Simulation summary

r2SCAN+rVV10 gives Tl$_2$Sc$_2$TeS$_6$ [C2/m] (at T = 300 K) a lattice thermal conductivity of 1.2 W/(m K), an isotopically pure lattice thermal conductivity of 1.2 W/(m K), a lattice thermal conductivity in 100 nm grains of 1.0 W/(m K), a lattice thermal diffusivity of 0.78 mm²/s, an isochoric heat capacity of 1.53 MJ/(m³ K) and a heat capacity weighted anharmonic linewidth percent of frequency of 3.4.

r2SCAN+rVV10 gives NiGa$_2$S$_4$ [P$\bar{3}$m1] (at T = 300 K) a lattice thermal conductivity (a) of 26 W/(m K), a lattice thermal conductivity (b) of 26 W/(m K) and a lattice thermal conductivity (c) of 2.8 W/(m K).

r2SCAN+rVV10 gives Sr$_3$EuCl$_8$ [I4/mmm] (at T = 300 K) a lattice thermal conductivity of 2.5 W/(m K), an isotopically pure lattice thermal conductivity of 2.5 W/(m K), a lattice thermal conductivity in 100 nm grains of 2.0 W/(m K), a lattice thermal diffusivity of 1.7 mm²/s, an isochoric heat capacity of 1.43 MJ/(m³ K) and a heat capacity weighted anharmonic linewidth percent of frequency of 4.5.

r²SCAN predicts that CuVO$_3$F [P$\bar{1}$] (at T = 300 K) has a lattice thermal conductivity (a) of 6.5 W/(m K), a lattice thermal conductivity (b) of 5.0 W/(m K) and a lattice thermal conductivity (c) of 7.1 W/(m K).

r2SCAN+U predicts that Sr2BiFeO6 [P21/c] (at 300 K) has a lattice thermal conductivity of 3.0 W/(m K), an isotopically pure lattice thermal conductivity of 3.0 W/(m K), a lattice thermal conductivity in 100 nm grains of 2.3 W/(m K), a lattice thermal diffusivity of 1.2 mm²/s, an isochoric heat capacity of 2.62 MJ/(m³ K) and a heat capacity weighted anharmonic linewidth percent of frequency of 3.5.

r2SCAN+U gives Ca$_3$Mn$_2$Si$_3$O$_{12}$ [I4$_1$/a] (at T = 300 K) a lattice thermal conductivity of 2.8 W/(m K), an isotopically pure lattice thermal conductivity of 2.8 W/(m K), a lattice thermal conductivity in 100 nm grains of 2.3 W/(m K), a lattice thermal diffusivity of 1.1 mm²/s, an isochoric heat capacity of 2.62 MJ/(m³ K) and a heat capacity weighted anharmonic linewidth percent of frequency of 1.9.

r2SCAN+rVV10 gives AmI$_3$ [R$\bar{3}$] (at T = 300 K) a lattice thermal conductivity of 0.31 W/(m K), an isotopically pure lattice thermal conductivity of 0.31 W/(m K), a lattice thermal conductivity in 100 nm grains of 0.28 W/(m K), a lattice thermal diffusivity of 0.33 mm²/s, an isochoric heat capacity of 0.93 MJ/(m³ K) and a heat capacity weighted anharmonic linewidth percent of frequency of 3.7.

r2SCAN+rVV10 gives ZnIn$_2$Te$_2$Se$_2$ [C2] (at T = 600 K) a lattice thermal conductivity (a) of 2.2 W/(m K), a lattice thermal conductivity (b) of 1.8 W/(m K) and a lattice thermal conductivity (c) of 1.9 W/(m K).